| Crystal | Case | Method | Remark | Result |
|---|---|---|---|---|
| (111)-oriented germanium in which every top surface atom carries one H atom | etch step (*Ge)Ge(OH)3 + HF(g) → *GeH + GeF(OH)3(g) (HF breaking the last Ge-Ge back bond; once the site has reacted with 2 H2O), periodic slab with a lateral area of 1.25 nm² | rev-vdW-DF2//r2SCAN+rVV10 | not checked against measurements | energy change on adsorption of the intact reactant (negative if bound) -0.52 eV |
| hydroxylated (0001) surface of α-Al2O3 with a bridging OH density of 15.3 nm⁻² | reaction (O)2Al(OiPr)* + H2O → (O)2Al(OH)* + iPrOH (co-reactant's ligand exchange; following O-H* + AlMe2(OiPr) → O-AlMe(OiPr)* + CH4 and then O-H* + O-AlMe(OiPr)* → (O)2Al(OiPr)* + CH4; the grafted Al is bonded to two O and one OH of the surface), 1.37 nm² slab cell | HSE06-D3(BJ)//r2SCAN+rVV10 | not checked against measurements | energy of adsorption before reaction, with negative values for bound states -0.73 eV; reaction energy after desorption of the gaseous product, relative to the separated reactants 0.20 eV; reaction energy from separated reactants to adsorbed products, before desorption 0.05 eV; energy cost of desorbing the gaseous product from the surface 0.14 eV |